Compound, Symmetry, Method, Remark, Total magnetic moment per atom [μ_B/atom]
Cs12PdIr3F28, Immm, r2SCAN meta-GGA, the magnetic order is undecided, 0.07
Cl4 Cs2 Sr1, I4/mmm, r2SCAN meta-GGA, -, 0.00
Cu1 Hg1 In1 Te3, Cc, r2SCAN+rVV10, -, 0.00
Ag1 Ga2 Li1, P4/mmm, r2SCAN+rVV10, -, 0.00
Nb2PdSe6, C2/m, DFT (PBEsol), -, 0.00
Mg8Hg8Zn16OS31, Cm, r2SCANh, -, 0.00
Be8 Mo1 P16 Si3 Sn4, I-4, HSEsol, -, 0.00
ordered Ta2Se0.5S0.5, P4mm, optB88-vdW, -, 0.00
Hf3Ga3C5, P63/mmc, r2SCAN meta-GGA, -, 0.00
tetragonal Ruddlesden-Popper Sr3Hf2O7, -, r2SCAN meta-GGA, -, 0.00
Ag4 Ga1 Ir3 O32 S8, P-1, r2SCANh, -, 0.00
infinite-layer CaCuO2, -, r2SCANh, -, 0.00